| crystal | symmetry | case | method | result | observed |
|---|---|---|---|---|---|
| Fe2O9RuSr3 | P4/mmm, No. 123 | - | r²SCAN | volumetric mass density 5.87 g/cc; decomposition energy (negative if stable) 31 meV per atom; cohesive energy per atom 5.32 eV atom⁻¹; DOS(EF) 0.18 per eV per atom | - |
| K2CaSnO4 | P2/m | gap: HSE06, wavelength: 589, thickness: 500 | r²SCAN with independent particles and HSE06's gap | independent-particle electronic dielectric constant 3.24 | - |
| CV2 | P-3m1, No. 164 | - | r²SCAN | volumetric mass density 5.86 g/cc; decomposition energy (negative if stable) 12 meV per atom; cohesive energy per atom 6.21 eV atom⁻¹; DOS(EF) 0.35 per eV per atom | density = 5.75 g/cm³ (Mo2C type, x-ray) |
| BO6PSi | P212121, No. 19 | start: r²SCAN | GW (G0W0@r²SCAN) | calculated VBM–CBM gap 10.5 eV | - |
| AuCs5Sn4 | P21, No. 4 | - | r²SCAN | net spin moment 0.0 μB/atom | - |
| CsMo3O8 | P-3m1, No. 164 | - | HSE | average volume per atom 20 Å³/atom | - |
| Rb2SnO2 | P212121 | - | GGA-PBE | E_f -1.4 eV atom⁻¹ | - |
| SrFe2N3 | Cc | - | r²SCAN | E_f -0.3 eV atom⁻¹ | - |
| Cs2F6NaV | R-3m, No. 166 | - | r²SCAN+U | volumetric mass density 4.38 g/cc; decomposition energy (negative if stable) -28 meV per atom | - |
| AgFeI6K2 | P21/c, No. 14 | - | r²SCAN+rVV10 | volumetric mass density 4.84 g/cc; decomposition energy (negative if stable) 43 meV per atom; cohesive energy per atom 2.69 eV atom⁻¹ | - |
| β-CrPO4 | Cmcm | - | r²SCAN | E_f -2.4 eV atom⁻¹ | - |
| As4Ba2MnRu3 | P4/nmm, No. 129 | - | r²SCAN | average volume per atom 22 Å³/atom | - |